Computed values

Q: What does DFT (PBEsol) give for Al₃As₂Sb (space group P3m1, #156)?
A: The elastic modulus C13 is 34.49 GPa, the elastic modulus C33 is 126.9 GPa, the elastic modulus C44 is 30.40 GPa, the Poisson's ratio (Voigt–Reuss–Hill average) is 0.270, the theoretical Vickers hardness (Hv, empirical model) is 5.257 GPa and the longitudinal sound speed in the polycrystalline material is 5.322 km s⁻¹.

Task: estimate the r2SCAN meta-GGA result for PdFeOTe (space group P4/nmm) (remark: doubtful: it relaxed to a cell whose proportions differ from the given one's by over 8%).
Answer: elastic modulus C13 44.24 GPa, elastic modulus C33 99.48 GPa, elastic modulus C44 7.55 GPa, highest spin magnetic moment among all atomic sites 3.716 μ_B and Poisson's ratio (Voigt–Reuss–Hill average) 0.365

Q: What does DFT (PBEsol) give for TiMoN (space group P4/mmm, #123)?
A: The elastic modulus C13 is 161.6 GPa, the elastic modulus C33 is 569.9 GPa, the elastic modulus C44 is 94.70 GPa, the Drude ħω_p (rms average over x, y and z) is 6.361 eV, the Drude ħω_p (ab-plane component) is 6.777 eV and the ωp ∥ c is 5.433 eV.

Task: estimate the DFT (PBEsol) result for BaCu2 (space group P6/mmm).
Answer: elastic modulus C13 32.01 GPa, elastic modulus C33 58.82 GPa, elastic modulus C44 22.81 GPa, Poisson's ratio (Voigt–Reuss–Hill average) 0.303, longitudinal sound speed in the polycrystalline material 3.428 km s⁻¹ and transverse sound velocity vt of the polycrystalline aggregate 1.822 km s⁻¹

Q: What does DFT (PBEsol) give for PbSiS₄ (space group I4̄, #82)?
A: The elastic modulus C13 is 17.69 GPa, the elastic modulus C33 is 30.65 GPa, the elastic modulus C44 is 17.04 GPa, the Poisson's ratio (Voigt–Reuss–Hill average) is 0.248, the longitudinal sound speed in the polycrystalline material is 2.678 km s⁻¹ and the transverse sound velocity vt of the polycrystalline aggregate is 1.551 km s⁻¹.

Q: What does DFT (PBEsol) give for LuZnAsO (space group P4/nmm, #129)?
A: The elastic modulus C13 is 44.19 GPa, the elastic modulus C33 is 126.6 GPa, the elastic modulus C44 is 22.01 GPa, the Poisson's ratio (Voigt–Reuss–Hill average) is 0.302, the longitudinal sound speed in the polycrystalline material is 4.021 km s⁻¹ and the transverse sound velocity vt of the polycrystalline aggregate is 2.141 km s⁻¹.

Q: What does rVV10 give for BiSeI (space group P6₃mc, #186)?
A: The elastic modulus C13 is 14.70 GPa, the elastic modulus C33 is 31.14 GPa, the elastic modulus C44 is 9.97 GPa and the Poisson's ratio (Voigt–Reuss–Hill average) is 0.292.

Task: estimate the DFT (PBEsol) result for YPt₂Pd (space group P4/mmm, #123).
Answer: elastic modulus C13 140.5 GPa, elastic modulus C33 255.6 GPa, elastic modulus C44 93.57 GPa, Drude ħω_p (rms average over x, y and z) 4.794 eV, Drude ħω_p (ab-plane component) 4.949 eV and ωp ∥ c 4.468 eV

Q: What does DFT (PBEsol) give for Zr₂ZnN (space group R3̄m, #166)?
A: The elastic modulus C13 is 89.56 GPa, the elastic modulus C33 is 197.6 GPa, the elastic modulus C44 is 59.97 GPa, the Drude ħω_p (rms average over x, y and z) is 3.853 eV, the Drude ħω_p (ab-plane component) is 4.035 eV and the ωp ∥ c is 3.460 eV.

Q: What does DFT (PBEsol) give for Pb₄CdTe₅ (space group R3̄m, #166)?
A: The elastic modulus C13 is 37.29 GPa, the elastic modulus C33 is 64.82 GPa, the elastic modulus C44 is 25.89 GPa, the Poisson's ratio (Voigt–Reuss–Hill average) is 0.316, the longitudinal sound speed in the polycrystalline material is 2.991 km s⁻¹ and the transverse sound velocity vt of the polycrystalline aggregate is 1.553 km s⁻¹.

Q: What does DFT (PBEsol) give for KNaHgF₆ (space group P312, #149)?
A: The elastic modulus C13 is 15.29 GPa, the elastic modulus C33 is 20.41 GPa, the Poisson's ratio (Voigt–Reuss–Hill average) is 0.349, the longitudinal sound speed in the polycrystalline material is 2.776 km s⁻¹, the transverse sound velocity vt of the polycrystalline aggregate is 1.335 km s⁻¹ and the Debye temperature from elastic constants is 170.3 K.

Task: estimate the rVV10 result for V₂Mo₂SSe₇ (space group P3m1, #156).
Answer: elastic modulus C13 13.31 GPa, elastic modulus C33 51.54 GPa, elastic modulus C44 10.88 GPa, highest spin magnetic moment among all atomic sites 0.933 μ_B and Poisson's ratio (Voigt–Reuss–Hill average) 0.263

Q: What does DFT (PBEsol) give for Ca₄ZnSe₅ (space group I4̄m2, #119)?
A: The elastic modulus C13 is 36.53 GPa, the elastic modulus C33 is 53.86 GPa, the elastic modulus C44 is 4.95 GPa, the Poisson's ratio (Voigt–Reuss–Hill average) is 0.440, the longitudinal sound speed in the polycrystalline material is 3.707 km s⁻¹ and the transverse sound velocity vt of the polycrystalline aggregate is 1.217 km s⁻¹.

Task: estimate the HSE06 hybrid DFT result for SrAuZnGa (space group R3m, #160).
Answer: elastic modulus C13 21.85 GPa, elastic modulus C33 70.41 GPa, elastic modulus C44 13.91 GPa, Poisson's ratio (Voigt–Reuss–Hill average) 0.302, longitudinal sound speed in the polycrystalline material 3.372 km s⁻¹ and transverse sound velocity vt of the polycrystalline aggregate 1.796 km s⁻¹

Q: What does DFT (PBEsol) give for RbMgBi (space group P4/nmm, #129)?
A: The elastic modulus C13 is 11.51 GPa, the elastic modulus C33 is 28.01 GPa, the elastic modulus C44 is 9.21 GPa, the Poisson's ratio (Voigt–Reuss–Hill average) is 0.237, the longitudinal sound speed in the polycrystalline material is 2.706 km s⁻¹ and the transverse sound velocity vt of the polycrystalline aggregate is 1.588 km s⁻¹.

Q: What does DFT (PBEsol) give for NaBeP (space group P6̄m2, #187)?
A: The elastic modulus C13 is 5.57 GPa, the elastic modulus C33 is 74.41 GPa, the elastic modulus C44 is 13.77 GPa, the Poisson's ratio (Voigt–Reuss–Hill average) is 0.231, the longitudinal sound speed in the polycrystalline material is 7.015 km s⁻¹ and the transverse sound velocity vt of the polycrystalline aggregate is 4.148 km s⁻¹.